DFT results

r²SCAN+rVV10 predicts that ordered NaLiSe0.5S0.5 (space group P-6m2) has a density of 2.56 g cm⁻³ and a cohesive energy of 3.21 eV per atom.

PBEsol predicts that ScTaC2 (space group R-3m) has a resistivity of a square wire of width 8 nm at 300 K of 46.8 uOhm cm.